PtTiO4 (I41md), temperature: 300 / r2SCAN+U / c-axis lattice thermal conductivity at room temperature from the Boltzmann transport equation with r2SCAN+U 21.03 W/m·K
delafossite CuAlO2 (R-3m), temperature: 300 / r2SCAN+U / c-axis lattice thermal conductivity at room temperature from the Boltzmann transport equation with r2SCAN+U 72.70 W/m·K [measured: thermal conductivity 3.5 W/(m K) (delafossite, 298 K, bulk material)]
CsCuO (I4/mmm), temperature: 300 / r2SCAN+U / c-axis lattice thermal conductivity at room temperature from the Boltzmann transport equation with r2SCAN+U 1.34 W/m·K
Hf<sub>3</sub>O<sub>16</sub>V<sub>4</sub> (P-1), temperature: 300 / r2SCAN+U / c-axis lattice thermal conductivity at room temperature from the Boltzmann transport equation with r2SCAN+U 2.47 W/m·K
CaCo2O4 (Pmmn), temperature: 300 / r2SCAN+U / c-axis lattice thermal conductivity at room temperature from the Boltzmann transport equation with r2SCAN+U 39.47 W/m·K
AlCoO<sub>3</sub> (R-3), temperature: 300 / r2SCAN+U+rVV10 / c-axis lattice thermal conductivity at room temperature from the Boltzmann transport equation with r2SCAN+U 46.17 W/m·K
Al2WO6 (P42/mnm), temperature: 300 / r2SCAN+U / c-axis lattice thermal conductivity at room temperature from the Boltzmann transport equation with r2SCAN+U 14.43 W/m·K
BCuO<sub>2</sub> (I-42d), temperature: 300 / r2SCAN+U / c-axis lattice thermal conductivity at room temperature from the Boltzmann transport equation with r2SCAN+U 10.31 W/m·K
LiCuO2 (C2/m), temperature: 300 / r2SCAN+U / c-axis lattice thermal conductivity at room temperature from the Boltzmann transport equation with r2SCAN+U 6.22 W/m·K
2H-AgCoO2 (P63/mmc), temperature: 300 / r2SCAN+U / c-axis lattice thermal conductivity at room temperature from the Boltzmann transport equation with r2SCAN+U 44.48 W/m·K
AgCu<sub>2</sub>LiO<sub>4</sub> (C2/m), temperature: 300 / r2SCAN+U / c-axis lattice thermal conductivity at room temperature from the Boltzmann transport equation with r2SCAN+U 3.37 W/m·K
IrLiMo<sub>3</sub>O<sub>8</sub> (P6<sub>3</sub>mc), temperature: 300 / r2SCAN+U / c-axis lattice thermal conductivity at room temperature from the Boltzmann transport equation with r2SCAN+U 20.03 W/m·K
ordered Cs<sub>0.5</sub>K<sub>0.5</sub>Ti<sub>2</sub>V<sub>3</sub>O<sub>12</sub> (R-3), temperature: 300 / r2SCAN+U / c-axis lattice thermal conductivity at room temperature from the Boltzmann transport equation with r2SCAN+U 1.32 W/m·K
Ga<sub>2</sub>Na<sub>3</sub>O<sub>12</sub>V<sub>3</sub> (C2/c), temperature: 300 / r2SCAN+U / c-axis lattice thermal conductivity at room temperature from the Boltzmann transport equation with r2SCAN+U 1.75 W/m·K
NiO2 (Fd-3m), temperature: 300 / r2SCAN+U / c-axis lattice thermal conductivity at room temperature from the Boltzmann transport equation with r2SCAN+U 96.01 W/m·K / gain in phonon thermal conductivity at room temperature with a single isotope per element (r2SCAN with a Hubbard U) 11.1 %
O<sub>6</sub>Rh<sub>2</sub>W (P-31m), temperature: 300 / r2SCAN+U / c-axis lattice thermal conductivity at room temperature from the Boltzmann transport equation with r2SCAN+U 28.02 W/m·K
O<sub>6</sub>Pt<sub>2</sub>Ti (P4<sub>2</sub>/mnm), temperature: 300 / r2SCAN+U / c-axis lattice thermal conductivity at room temperature from the Boltzmann transport equation with r2SCAN+U 36.30 W/m·K / κ<sub>L</sub>/CLTE ratio at room temperature calculated with r2SCAN+U 9.15 MW/m